Simulation summary

gaseous In(C2H5)3; RPBE//r2SCAN+rVV10 (remark: only r2SCAN+rVV10 has a lab check's verdict); E(dimer) − 2E(monomer), per dimer 0.48 eV
gaseous GaF(OCH3)2; ωB97M-V//r2SCAN+rVV10 (remark: only r2SCAN+rVV10 has a lab check's verdict); E(dimer) − 2E(monomer), per dimer -2.31 eV
gaseous Al(NMe2)3; RPBE//r2SCAN+rVV10 (remark: only r2SCAN+rVV10 has a lab check's verdict); E(dimer) − 2E(monomer), per dimer -0.83 eV